Calculated properties

- the reaction Ru(C6H6)(chd)* → Ru(cyclo[CCHCHCHCHCH])(chd)* + H* on Ru(0001), chd: 1,3-cyclohexadiene: harmonic transition-state theory on rev-vdW-DF2 (remark: this method missed its lab check on barriers; an adsorbate's ring lies on the surface, and has nearly left its metal) log10 of the reverse rate constant in s⁻¹ at 300 °C, per site at unit coverages -14.5